{"formula": "ferroelectric orthorhombic hafnia", "case": "Zr incorporated on the Hf sublattice, ground-state configuration in each charge state", "xc": "HSE", "remark": "not checked against measurements", "minimum principal component of the elastic dipole tensor for q = 0 (positive = expansive) [eV]": 0.4, "P_2 (q = 0), elastic dipole tensor eigenvalue with P_1 ≤ P_2 ≤ P_3 (positive for expansion) [eV]": 0.5, "P_1 in the 0 charge state (elastic dipole principal values ordered P_1 ≥ P_2 ≥ P_3, positive for dilatation of the crystal) [eV]": 0.7}
{"formula": "4H-silicon carbide", "case": "O interstitial defect, ground-state configuration in each charge state", "xc": "r²SCAN", "remark": "not checked against measurements", "P_min (q = -2, E_F at VBM), lowest principal value of the elastic dipole tensor P_ij (P > 0 for expansion) [eV]": 10.8, "elastic dipole P_mid (intermediate eigenvalue, positive for outward expansion of the crystal), charge -2, E_F = VBM [eV]": 10.8, "largest principal value of the elastic dipole tensor in charge state -2 with the Fermi level at the VBM (positive for lattice expansion) [eV]": 21.8}
{"formula": "aluminum (Al)", "case": "substitutional Mo atom complexed with a lattice vacancy, in the lowest-energy configuration along its migration path", "xc": "r²SCAN", "remark": "the same calculation in PBEsol missed its lab check", "P_min, lowest principal value of the elastic dipole tensor P_ij (P > 0 for expansion) [eV]": -5.5, "middle principal value of the elastic dipole tensor P_ij (positive = expands the crystal) [eV]": -3.5, "elastic dipole tensor, max. principal value (> 0 for expansion) [eV]": -3.5}
{"formula": "aluminum nitride (AlN)", "case": "H interstitial defect complexed with a N self-interstitial, ground-state configuration in each charge state", "xc": "r²SCAN", "remark": "not checked against measurements", "minimum principal component of the elastic dipole tensor for q = 0 (positive = expansive) [eV]": 10.4, "P_2 (q = 0), elastic dipole tensor eigenvalue with P_1 ≤ P_2 ≤ P_3 (positive for expansion) [eV]": 16.4, "P_1 in the 0 charge state (elastic dipole principal values ordered P_1 ≥ P_2 ≥ P_3, positive for dilatation of the crystal) [eV]": 19.7}
{"formula": "θ-aluminum oxide", "sg": "C2/m", "case": "Hf incorporated on the Al sublattice, ground-state configuration in each charge state", "xc": "r²SCAN", "remark": "not checked against measurements", "P_min (q = -1, E_F at VBM), lowest principal value of the elastic dipole tensor P_ij (P > 0 for expansion) [eV]": 11.9, "elastic dipole P_mid (intermediate eigenvalue, positive for outward expansion of the crystal), charge -1, E_F = VBM [eV]": 17.3, "largest principal value of the elastic dipole tensor in charge state -1 with the Fermi level at the VBM (positive for lattice expansion) [eV]": 19.2}
{"formula": "tetragonal rutile stannic oxide", "case": "N incorporated on the O sublattice, ground-state configuration in each charge state", "xc": "r²SCAN", "remark": "not checked against measurements", "P_min (q = -1, E_F at VBM), lowest principal value of the elastic dipole tensor P_ij (P > 0 for expansion) [eV]": 3.1, "elastic dipole P_mid (intermediate eigenvalue, positive for outward expansion of the crystal), charge -1, E_F = VBM [eV]": 5.0, "largest principal value of the elastic dipole tensor in charge state -1 with the Fermi level at the VBM (positive for lattice expansion) [eV]": 5.9}
{"formula": "C", "sg": "Fd-3m", "case": "Ni on C's site, in its lowest form at each charge", "xc": "r²SCAN", "P_min (q = +1, E_F at VBM), lowest principal value of the elastic dipole tensor P_ij (P > 0 for expansion) [eV]": 17.3, "elastic dipole P_mid (intermediate eigenvalue, positive for outward expansion of the crystal), charge +1, E_F = VBM [eV]": 17.5, "largest principal value of the elastic dipole tensor in charge state +1 with the Fermi level at the VBM (positive for lattice expansion) [eV]": 31.7}
{"formula": "CuAu-I ordered In₀.₅Ga₀.₅As", "case": "Si incorporated on the Ga sublattice complexed with a Ga vacancy defect, ordered alloy, ground-state structure in each charge state", "xc": "r²SCAN", "remark": "not checked against measurements", "P_min (q = -1, E_F at VBM), lowest principal value of the elastic dipole tensor P_ij (P > 0 for expansion) [eV]": -9.9, "elastic dipole P_mid (intermediate eigenvalue, positive for outward expansion of the crystal), charge -1, E_F = VBM [eV]": -6.6, "largest principal value of the elastic dipole tensor in charge state -1 with the Fermi level at the VBM (positive for lattice expansion) [eV]": -4.6}
{"formula": "gallium(III) nitride (GaN)", "case": "Au interstitial defect, ground-state configuration in each charge state", "xc": "DD-r2SCAN", "remark": "not checked against measurements", "P_min (q = +2, E_F at VBM), lowest principal value of the elastic dipole tensor P_ij (P > 0 for expansion) [eV]": 28.0, "elastic dipole P_mid (intermediate eigenvalue, positive for outward expansion of the crystal), charge +2, E_F = VBM [eV]": 29.6, "largest principal value of the elastic dipole tensor in charge state +2 with the Fermi level at the VBM (positive for lattice expansion) [eV]": 38.0}
{"formula": "bixbyite yttria", "case": "Si incorporated on the Y sublattice, ground-state configuration in each charge state", "xc": "DD-r2SCAN", "remark": "not checked against measurements", "P_min (q = +1, E_F at VBM), lowest principal value of the elastic dipole tensor P_ij (P > 0 for expansion) [eV]": -14.3, "elastic dipole P_mid (intermediate eigenvalue, positive for outward expansion of the crystal), charge +1, E_F = VBM [eV]": -13.6, "largest principal value of the elastic dipole tensor in charge state +1 with the Fermi level at the VBM (positive for lattice expansion) [eV]": -8.7}
{"formula": "bixbyite indium(III) oxide", "sg": "Ia3̄", "case": "Si incorporated on the In sublattice complexed with an In vacancy defect, ground-state configuration in each charge state", "xc": "DD-r2SCAN", "remark": "not checked against measurements", "P_min (q = -2, E_F at VBM), lowest principal value of the elastic dipole tensor P_ij (P > 0 for expansion) [eV]": -9.9, "elastic dipole P_mid (intermediate eigenvalue, positive for outward expansion of the crystal), charge -2, E_F = VBM [eV]": 1.3, "largest principal value of the elastic dipole tensor in charge state -2 with the Fermi level at the VBM (positive for lattice expansion) [eV]": 12.7}
{"formula": "silicon (Si)", "case": "substitutional Al atom complexed with a substitutional B atom, ground-state configuration in each charge state", "xc": "HSE", "minimum principal component of the elastic dipole tensor for q = 0 (positive = expansive) [eV]": -13.6, "P_2 (q = 0), elastic dipole tensor eigenvalue with P_1 ≤ P_2 ≤ P_3 (positive for expansion) [eV]": -2.8, "P_1 in the 0 charge state (elastic dipole principal values ordered P_1 ≥ P_2 ≥ P_3, positive for dilatation of the crystal) [eV]": -2.8}